First-principles data

We ran mBJ on hexagonal magnesium sulfide [P6_3mc] and found that its electron effective mass m* is 0.34 m₀. We ran AM05 on matlockite-type BaClF [P4/nmm] (+1% uniaxial strain along [110], other dimensions held) and found that its electron effective mass m* is 0.56 m₀. We ran PBE on cubic LaO6RbSrTe [F-43m] and found that its electron effective mass m* is 0.56 m₀. When rhombohedral Al6GaN7 [R3m] (-1.5% biaxial strain in the (0001) plane) is calculated with r2SCAN+D3(BJ), the electron effective mass m* is 0.38 m₀. We ran PBE on triclinic BrCuIn2Se3 [P1] (+2% uniaxial strain along [100], other dimensions held) and found that its electron effective mass m* is 0.17 m₀. When monoclinic GeHfN8Si3Sn [Pm] (at 1.5 GPa) is calculated with PBE, the electron effective mass m* is 0.39 m₀. We ran PBEsol on orthorhombic MoSe6Te2W3 [Pmm2] (-2% uniaxial strain along [001]) (remark: doubtful: the k-points may have missed a band edge, or a crossing of bands) and found that its electron effective mass m* is 0.60 m₀. When orthorhombic Ga2InP3 [Cmc2_1] (+1% uniaxial strain along [100]) is calculated with PBE, the electron effective mass m* is 0.08 m₀. We ran PBE on rutile TiO2 [P42/mnm] (+0.75% biaxial strain in the (001) plane) (remark: doubtful) and found that its electron effective mass m* is 0.84 m₀. Measurements on unstrained TiO2 (anatase, I41/amd) find an electron mass of 1 m_e (smallest effective mass, slightly oxygen-deficient). We ran PBE on rhombohedral aluminum hydride [R-3c] (+1% uniaxial strain along [0001]) and found that its electron effective mass m* is 0.30 m₀. When Sc3GaO6 [R3] is calculated with LDA, the electron effective mass m* is 1.79 m₀. When BaSr2Ti3O9 [P-3m1] (+1% biaxial strain in the (0001) plane) is calculated with PBE, the electron effective mass m* is 0.59 m₀. We ran PBEsol on tetragonal Al2CaO6Zr [P4/mmm] and found that its electron effective mass m* is 0.59 m₀. We ran r2SCAN+D3(BJ) on InGa7Se7S [P3m1] (+2.25% shear strain between [1-100] and [0001]) and found that its electron effective mass m* is 0.16 m₀. We ran rev-vdW-DF2 on 3R-MoSSe [R3m] (-1% uniaxial strain along [11-20]) (remark: doubtful) and found that its electron effective mass m* is 0.63 m₀. We ran PBEsol on ringwoodite (magnesium orthosilicate) and found that its electron effective mass m* is 0.38 m₀. When a freestanding sheet of SSeZr is calculated with LDA, the electron effective mass m* is 0.38 m₀. We ran PBEsol on monoclinic BaC2Cl2N2PbS2 [Pm] (-2.4% uniaxial strain along [010], other dimensions held) and found that its electron effective mass m* is 0.83 m₀. We ran PBEsol on orthorhombic AlGaInN3 [Imm2] (remark: doubtful) and found that its electron effective mass m* is 0.27 m₀. When 8H-silicon carbide [P6_3mc] is calculated with GFN1-xTB (tight binding), the electron effective mass m* is 0.53 m₀. Experiment gives SiC (alpha, wurtzite, P63mc) an electron mass of 0.6 m_e (300 K). We ran GFN1-xTB (tight binding) on W3MoS8 [Imm2] (-1% biaxial strain in the (010) plane) (remark: doubtful) and found that its electron effective mass m* is 1.12 m₀. We ran PBE on tetragonal aluminum niobate [P-4m2] (at 2 GPa) (remark: doubtful) and found that its electron effective mass m* is 0.73 m₀. When monoclinic AlGa3O6 [Cm] is calculated with TPSS, the electron effective mass m* is 0.27 m₀. When a freestanding sheet of Mo4SSe7 is calculated with PBE, the electron effective mass m* is 0.65 m₀. When rhombohedral CsLiNbO6Ta [R3m] is calculated with PBEsol (remark: doubtful), the electron effective mass m* is 1.18 m₀. We ran PBEsol on monoclinic Ge3N8Si3 [Pm] (-1% uniaxial strain along [001]) and found that its electron effective mass m* is 0.37 m₀. We ran PBE+D3 on orthorhombic Ge3N2O3 [Cmc2_1] and found that its electron effective mass m* is 0.20 m₀. We ran PBEsol on rhombohedral Cd2S3SeZn2 [R3m] (+3% uniaxial strain along [0001]) (remark: doubtful: the gap is so narrow that the bands may be inverted) and found that its electron effective mass m* is 0.08 m₀. We ran PBE on trigonal Al3InN4 [P3m1] and found that its electron effective mass m* is 0.26 m₀. We ran r2SCAN on HfPtSi [F-43m] and found that its electron effective mass m* is 1.06 m₀. When cubic cesium lead chloride [Pm-3m] is calculated with r2SCAN, the electron effective mass m* is 0.28 m₀. When hexagonal lutetium phosphate [P6_222] is calculated with PBEsol, the electron effective mass m* is 0.52 m₀.